{"compound": "AlAu₃Y₄", "space_group": "Pmm2", "system": "neutral gold-on-yttrium antisite (Au_Y) (next to 4 Al and 3 Au), 32-atom cell", "method": "PBEsol", "density of states within about 0.4 eV of the Fermi energy [states/eV per atom]": 0.778}
{"compound": "(001) Ga₂IrSc surface", "space_group": "P2₁/m", "system": "4.8 Å film", "method": "PBEsol", "work function φ [eV]": 4.08}
{"compound": "Cu₂Ag₃", "space_group": "P4mm", "method": "PBEsol", "bulk modulus [GPa]": 132}
{"compound": "(001) CuNi surface", "space_group": "I4₁/amd", "system": "15.7 Å film", "method": "PBEsol", "density of states within about 0.2 eV of the Fermi energy [states/eV per atom]": 1.339, "spin polarization near the Fermi level [%]": -50.68, "highest spin moment of any atom [μ_B]": 0.424}
{"compound": "(101) AgLuTe₂ surface", "space_group": "P4̄2₁m", "system": "7.7 Å film", "method": "optPBE-vdW", "calculated min. direct gap [eV]": 1.470}
{"compound": "defect stannite Ga₂ZnSe₄", "system": "silicon at the gallium position (Si_Ga), 1 in 10", "method": "HSE06", "remark": "doubtful: it includes the strain energy of another functional's geometry", "ΔE_sub [eV]": 2.23}
{"compound": "Cu2CdO4", "space_group": "Fd-3m", "method": "SevenNet-l3i5 (machine-learned potential)", "volume per atom [Å^3/atom]": 11.8}
{"compound": "Co2Ni2PdPt5Cu6", "space_group": "P1", "method": "r2SCAN", "mean nearest-neighbour (NN) distance of palladium for a coordination number of 12 [Å]": 2.697}
{"compound": "hexagonal Ta₂N", "space_group": "P3̄1m", "system": "cadmium at the tantalum position (Cd_Ta), 1 in 18", "method": "r2SCAN+rVV10", "density of states within about 0.4 eV of the Fermi energy [states/eV per atom]": 0.318}
{"compound": "PdNi4In", "space_group": "F-43m", "system": "Ga substituting for In, 1 in 4", "method": "MS-B86bl", "remark": "doubtful: it includes the strain energy of another functional's geometry", "ΔE_sub [eV]": 0.06}
{"compound": "KNaMg2Bi2", "space_group": "P4mm", "system": "neutral K vacancy, 24-atom cell, from the pure elements", "method": "r2SCAN", "E_f [eV]": 1.95}
{"compound": "Zn₅Cd₂S₆Te", "space_group": "R3m", "system": "neutral vacant sulfur site (Va_S) (site 5 of 6), 42-atom cell", "method": "HSE06", "calculated widest gap in the density of states around EF [eV]": 1.164, "calculated energy separation between the highest filled and lowest empty states [eV]": 1.164}
{"compound": "LaZrPd2Sb2", "space_group": "P-3m1", "system": "(11-20) surface, 9.1 Å film", "method": "PBEsol", "γ_surf [J m-2]": 1.25}
{"compound": "In₄Pd₂Rh", "space_group": "I4/mmm", "system": "neutral carbon interstitial (Cᵢ), 28-atom cell, from the pure elements", "method": "PBEsol", "E_f [eV]": 4.01}
{"compound": "(100) AlZn₂Mg₂ surface", "space_group": "P4/mbm", "system": "16.5 Å film", "method": "r2SCAN", "density of states within about 0.2 eV of the Fermi energy [states/eV per atom]": 0.398}
{"compound": "Ni8Au3", "space_group": "C2/m", "method": "PBEsol", "mean nearest-neighbour (NN) distance of gold for a coordination number of 12 [Å]": 2.643}
{"compound": "Mn2Ge", "space_group": "P63/mmc", "system": "(10-10) surface, 10.7 Å film", "method": "HSE06", "net magnetic moment μ [μB/atom]": 2.42}
{"compound": "Ir3Co", "space_group": "P-6m2", "system": "Al substituting for Co, 1 in 9", "method": "vdW-DF2", "density of states within about 0.4 eV of the Fermi energy [states/eV per atom]": 1.215, "spin polarization near the Fermi level [%]": -1.87, "net spin magnetization integrated over the cell [μ_B]": 12.78, "highest spin moment of any atom [μ_B]": 1.486}
{"compound": "InCo₂U₂", "space_group": "P4/mbm", "system": "zirconium at the uranium position (Zr_U), 1 in 12", "method": "r2SCAN+rVV10", "ΔE_sub [eV]": -1.30}
{"compound": "ordered GaAs₀.₄Sb₀.₆", "space_group": "I4̄m2", "method": "HSE06", "calculated min. direct gap [eV]": 0.707}
{"compound": "(112̄0) BiAgBa surface", "space_group": "P6̄m2", "system": "9.7 Å film", "method": "PET-OMat-S (machine-learned potential)", "γ_surf [J m-2]": 0.50}
{"compound": "(001) CuAg₈ surface", "space_group": "P1̄", "system": "18.3 Å film", "method": "PET-MAD-S 1.6 (machine-learned potential)", "γ_surf [J m-2]": 1.12}
{"compound": "Sn₂ZnCdRb₄", "space_group": "C2/m", "system": "copper at the zinc position (Cu_Zn), 1 in 4", "method": "r2SCAN", "ΔE_sub [eV]": 0.96}
{"compound": "Zr₅P₂Se₄", "space_group": "C2/m", "system": "hafnium at the zirconium position (Hf_Zr) (site 1 of 3), 1 in 15", "method": "r2SCAN+D3(BJ)", "ΔE_sub [eV]": 0.58}
{"compound": "ordered Sn₀.₅Si₃.₅C", "space_group": "Cm", "method": "PET-OMat-S (machine-learned potential)", "volume per atom [Å^3/atom]": 17.5}
{"compound": "Pt3Si", "space_group": "I4/mcm", "method": "HSE12s", "calculated band gap [eV]": 0.00}
{"compound": "YTeBr", "space_group": "Pmmn", "method": "mBEEF", "remark": "doubtful: it includes the strain energy of another functional's geometry", "formation energy from the elements [eV per atom]": -1.90}
{"compound": "Nb2CoIrPb2", "space_group": "P-4m2", "method": "HSE06", "ρ [g/cm³]": 12.28, "average distance from each atom to its closest neighbor [Å]": 2.619, "mean nearest-neighbour (NN) distance of iridium for a coordination number of 8 [Å]": 2.691, "mean nearest-neighbour (NN) distance of cobalt for a coordination number of 8 [Å]": 2.619}
{"compound": "(110) ordered In₀.₅Ga₀.₅Sb surface", "space_group": "Pmn2₁", "system": "8.7 Å film", "method": "PET-MAD-S 1.6 (machine-learned potential)", "γ_surf [J m-2]": 0.65}
{"compound": "(112̄0) Mo₂CSi surface", "space_group": "P6̄m2", "system": "7.4 Å film", "method": "r2SCAN", "work function φ [eV]": 4.19}
{"compound": "IrAg₂F₆", "space_group": "P3̄1m", "system": "neutral oxygen interstitial (Oᵢ), 27-atom cell", "method": "r2SCAN", "density of states within about 0.4 eV of the Fermi energy [states/eV per atom]": 0.404, "spin polarization near the Fermi level [%]": -27.16, "net spin magnetization integrated over the cell [μ_B]": 4.389, "highest spin moment of any atom [μ_B]": 0.695}
{"compound": "Be₂Ge₂PAs₃", "space_group": "C2", "system": "lead at the germanium position (Pb_Ge), 1 in 8", "method": "HSE06", "remark": "doubtful: it includes the strain energy of another functional's geometry", "ΔE_sub [eV]": 1.07}